First-principles data

| Compound | Space group | Case | Functional | Remark | Result |
|---|---|---|---|---|---|
| YPdP | P63/mmc | - | HSE06 | - | Voigt–Reuss–Hill shear modulus 51.12 GPa; Hill Young's modulus EH 134.6 GPa; stiffness matrix element C11 225.9 GPa; stiffness matrix element C12 117.1 GPa; stiffness matrix element C13 72.82 GPa; stiffness matrix element C33 156.5 GPa |
| Ag2YBiTe4 | P2/m | - | vdW-DF-C09 | - | atomic volume 28.7 Å³ per atom |
| AgZnAlS3 | Cm | on the lattice of AgZnGaS3 | sX-LDA | - | theoretical band gap 2.08 eV |
| Pt5Cu4 | I4/mmm | - | EAM (force field) | without LO-TO splitting | top zone-centre optical mode 208 cm^-1 |
| orthorhombic ordered AlP0.5Sb0.5 | No. 26 | +2.4% axial strain along [001] at fixed cross-section | r²SCAN | doubtful | static dielectric constant κ 11.0 |
| tetragonal MgScZr2C | No. 123 | - | HSE06 | - | electronic DOS in a window of about ±0.2 eV centered on the Fermi energy 0.354 states/eV per atom |
| tetragonal ordered In0.25Ga0.5Al0.25 | No. 123 | - | HSE06 | doubtful: it relaxed to a cell whose proportions differ from the given one's by over 8% | atomic volume 19.8 Å³ per atom |
| rhombohedral TlBiS2 | No. 166 | at 2 gigapascals | PBEsol | without LO-TO splitting | top zone-centre optical mode 243 cm^-1 |
| tetragonal ordered Cs0.5Rb0.5F | No. 123 | - | r2SCAN+D4 | doubtful: it includes the strain energy of another functional's geometry | formation energy per atom -2.83 eV per atom |
| tetragonal Ti2As | No. 139 | - | LDA | - | electronic DOS in a window of about ±0.2 eV centered on the Fermi energy 0.733 states/eV per atom |
| hexagonal BI3 | No. 176 | at 6 gigapascals | r2SCAN+D3(BJ) | - | lowest zone-centre optic mode frequency (negative when imaginary) 52.03 cm^-1 |
| cubic Y6InBiC2 | No. 225 | - | PBEsol | - | atomic volume 22.9 Å³ per atom |
| orthorhombic La3Y3Zn3AlGa2 | No. 44 | - | r²SCAN | - | formation energy per atom -0.47 eV per atom |
| tetragonal BaSr2Mg | No. 123 | - | MACE-MPA-0 (machine-learned potential) | - | atomic volume 47.6 Å³ per atom |
| orthorhombic Hf2VIrO8 | No. 35 | - | PBEsol | - | bulk modulus 242 GPa |
| ZrMo2O8 | Pmn21 | -1.6% biaxial strain in the (001) plane | r²SCAN | - | elastic strain energy 3.405 meV/atom; mean in-plane normal stress in the tension-positive convention -1.907 GPa |